Calculations on the gas-phase ligand exchange Ru(C2H5)Cp(CO)2 + AlH3 → RuHCp(CO)2 + AlH2(C2H5) with ωB97X-D3(BJ) yield a reaction entropy change ΔS at 298 K and a pressure of 1 bar of 34.9 J/(mol K) and a ΔZPVE from reactants to products of 2.3 kJ/mol.